| crystal | space group | theory | remark | enthalpy of mixing ΔH_mix from the Fm-3m end members NbC and NbN [meV per atom] |
|---|---|---|---|---|
| Nb2CN | P4/mmm, No. 123 | rSCAN | doubtful: it includes the strain energy of another functional's geometry | -9.217 |
| Nb4C3N | Pm-3m, No. 221 | rVV10 | doubtful: the cell and its end members may not have kept one structure | -16.67 |